Computed values

Formula, System, Theory, ⁶⁹Ga quadrupole coupling constant [MHz], N↑ − N↓ in the atom's Voronoi cell [electrons]
GaN, "Fe–Al complex (Fe_Ga–Al_Ga), charge 0, spin 5/2, about C1 symmetry, nucleus: Ga with 4 N at 1.94 to 1.95 Å, 3.18 Å from the atom with the most spin, the lower in isotropic coupling's size of 2 such", DD-PBE0 on HSE06 geometries, 3.53, 0.009